First-principles data

Compound  Symmetry  Theory  Remark  ΔE_mix vs. Pnma Sc2O3 and Pnma Y2O3 [meV atom⁻¹]
Y7ScO12  Pm, #6  r2SCAN  doubtful: the cell and its end members may not have kept one structure  26.52